DFT results

BaSrFe2Rh2P4 (C222) / GGA-PBEsol / density of states within about 0.4 eV of the Fermi level 0.455 states/eV per atom / shear modulus (Hill average) 57.31 GPa / Young's modulus (Hill average) 144.1 GPa / highest zone-centre vibration of the computed cell 430.1 cm⁻¹ / energy of mixing from BaFeRhP2 and SrFeRhP2 in the I-4m2 structure 6.769 meV/atom / Poisson's ratio (Hill average) 0.257
iridium trioxide (R-3c) / MS-PBEl / density of states within about 0.4 eV of the Fermi level 0.522 states/eV per atom
Hf3WSe5Te3 (P3m1) / HISS+SOC / density of states within about 0.4 eV of the Fermi level 0.182 states/eV per atom
FePt₂Ni (C2/m) / HSE / density of states within about 0.4 eV of the Fermi level 0.287 states/eV per atom / spin polarisation near the Fermi level -32.35 % / largest spin moment on one atom 3.632 μB
BaCu2Ga (C2/m) / HSE (remark: doubtful) / density of states within about 0.4 eV of the Fermi level 0.494 states/eV per atom
TiCrMo (Imma) / LDA / density of states within about 0.4 eV of the Fermi level 0.717 states/eV per atom / energy of mixing from TiCr2 and TiMo2 in the Fd-3m structure 31.97 meV/atom
tantalum mononitride (P6₃/mmc) / optB88-vdW / density of states within about 0.4 eV of the Fermi level 0.281 states/eV per atom
NaCl-type indium monotelluride / GGA-PBEsol / density of states within about 0.4 eV of the Fermi level 0.405 states/eV per atom
ZrTi₃Te₈ (R-3m) / r²SCAN+rVV10 (remark: doubtful) / density of states within about 0.4 eV of the Fermi level 0.391 states/eV per atom
Pd₆CuAu₂Zn₃ (Cmmm), at 5 GPa / LDA (VWN) / density of states within about 0.4 eV of the Fermi level 0.290 states/eV per atom
Hf₄SnPbAs₆ (I-42m) / OFR2 / density of states within about 0.4 eV of the Fermi level 0.393 states/eV per atom
Cu₆SnTeSe₄S₄ (Imm2) / r²SCAN / density of states within about 0.4 eV of the Fermi level 0.293 states/eV per atom